Simulation summary

Compound, Space group, System, Theory, Remark, Result
ordered In₀.₅Ga₀.₅Te, "I222, orthorhombic", "biaxial ε∥ = -2%, (010) plane", PBEsol, doubtful: the gap is so narrow that the bands may be crossed or inverted, theoretical Eg^dir 0.031 eV
ordered Zr₀.₂₅Ti₀.₇₅Si₂, "Amm2, orthorhombic", -, r2SCAN, -, density of states within about 0.4 eV of the Fermi energy 0.257 states/eV per atom